Computed values

## vapor-phase CF3CF=CHF splitting into neutral CHFCFCF2 and F fragments, parent molecule: (Z)-1,2,3,3,3-pentafluoropropene
B2GP-PLYP-D3(BJ)//ωB97X-D3(BJ) results
remark: not checked against measurements
BDE at 0 K: 4.99 eV

## AlCl3 + AsH3 dissociation channel of the isolated AlCl3(AsH3) molecule
CCSD(T)//ωB97X-D3(BJ) results
remark: not checked against measurements
BDE at 0 K: 0.60 eV